| crystal | case | theory | remark | quadrupole coupling C_Q of ²H [MHz] | field-gradient asymmetry η |
|---|---|---|---|---|---|
| amorphous InGaZnO4 of low density (4.75 g/cm³) | H atom (of a hydroxyl; nearest O at 0.966 and 2.65 Å; its O has Ga at 1.89 Å (which has 4 O), Zn at 2.02 Å (4 O)) at an O vacancy holding two H (charge +2; as one H on metal and a hydroxyl; the missing O was bonded to 2 In and 1 Zn; nearest metals In at 2.0 Å, Zn at 2.5 Å, Zn at 2.8 Å, Zn at 3.7 Å and Ga at 4.0 Å) | HSE06 on r²SCAN geometries | such values missed their lab check, which had only other elements; a learned potential made the glass; includes a lasting rearrangement of the glass | 0.300 | 0.05 |